DFT results

formula & functional & VBM of SrZnF$_4$ relative to SrTiO$_3$ [eV] & CBM of SrZnF$_4$ relative to SrTiO$_3$ [eV] \\
\hline
I41/a SrZnF4(001) on Pm-3m SrTiO3(100) & r2SCAN+rVV10 with HSE06 band edges & -2.37 & 1.95 \\